Computed values

When a wurtzite-phase AlN(0001) layer between two platinum (111) contacts held at the same potential (8 cation planes thick, fcc Pt strained to fit the film, abrupt single-domain model, with 1/3 H added for each outermost cation at its top interface, polarized away from the top interface, at the interface that the polarization points toward) is calculated with r2SCAN+rVV10 (remark: not checked against measurements; an electrode reconstructed), the areal density of contacts between aluminum in the film and platinum in the electrode is 28.0 per nm², the shortest Al(film)–Pt(electrode) distance is 2.48 Å and the average Al–Pt contact length (Al in the film, Pt in the electrode) is 2.73 Å.

When a shorted capacitor of wurtzite Al0.67Sc0.33N (0001) between Pt(111) electrodes (8 cation planes thick, ordered alloy with zigzag chains of the rarer cation, fcc Pt strained to fit the film, single domain, with 1/3 O added for each outermost cation at its top interface, polarized toward the top interface, at the interface that the polarization points away from) is calculated with r2SCAN+rVV10 (remark: not checked against measurements; an interface reacted), the areal density of contacts between aluminum in the film and platinum in the electrode is 21.7 per nm², the shortest Al(film)–Pt(electrode) distance is 2.99 Å and the average Al–Pt contact length (Al in the film, Pt in the electrode) is 3.04 Å.